At the vdW-DF2 level, rocksalt ScN(110) (11.1 Å film) shows a work function φ of 3.23 eV.
At the PBE+D3(BJ) level, a 2D sheet of NbSnSeS3 (Pm, #6) (2 layers) shows a work function φ of 5.52 eV.